First-principles data

[r2SCAN molecular dynamics] initially bare Ge(100), with buckled dimers (p(2×2)), then modified (added HBr: 3.1 per nm²), recoil ejection of Br from the surface, kick along the outward normal to the Br atom, which has 1 Br-Ge bond to the surface and is outermost, 1.28 nm² cell at 0 K, one trajectory after a recoil of 3.901 eV: rise of the Br (at 18.39 fs) = 0.54 Å, rise of the Br (at 38.19 fs) = 1.04 Å, rise of the Br (at 62.39 fs) = 1.54 Å, rise of the Br (at 93.19 fs) = 2.03 Å, rise of the Br (at 132.79 fs) = 2.52 Å